Computed values

Task: estimate the AM05 result for In substituting for Si in hexagonal WSi2 (space group P6222) (1 in 18).
Answer: computed energy gap between occupied and unoccupied states 0.000 eV

Task: estimate the LDA result for the neutral Sn_Ge defect (site 1 of 7) in ordered Sn0.125Ge0.875 (space group Pmm2) (32-atom cell).
Answer: computed energy gap between occupied and unoccupied states 0.000 eV

Task: estimate the HSE06 result for a neutral Ge vacancy (site 8 of 8) in SnSi3Ge4 (space group Cm) (48-atom cell).
Answer: computed energy gap between occupied and unoccupied states 0.000 eV, total magnetization of the cell 0.001 μB and highest spin moment of any atom 0.000 μB

Q: What does SCAN give for the neutral V_N defect (next to 4 Ga) in ordered Ga0.75Al0.25N (space group Amm2) (32-atom cell)?
A: The computed energy gap between occupied and unoccupied states is 0.000 eV.

Q: What does LDA give for the As_Se defect (site 2 of 4) in HfSSe (space group P3m1) (8.33% As)?
A: The computed energy gap between occupied and unoccupied states is 0.000 eV.

Task: estimate the PBEsol result for the neutral Co_Ge defect in ordered CoGe0.25Si0.75 (space group R3) (32-atom cell) (remark: doubtful: the moment doesn't fit the electron count, so bands are partly filled on this k-mesh).
Answer: computed energy gap between occupied and unoccupied states 0.000 eV

Q: What does HSE06 give for the neutral V_Sc defect in Sc2MgO4 (space group Fd-3m) (28-atom cell) (remark: doubtful: the step to a band edge, which was taken from another method's bands, may not hold here)?
A: The computed energy gap between occupied and unoccupied states is 0.000 eV.

Task: estimate the PBEsol result for Sb substituting for Ge (site 1 of 2) in Ge2STe (space group Cm) (1 in 18).
Answer: computed energy gap between occupied and unoccupied states 0.000 eV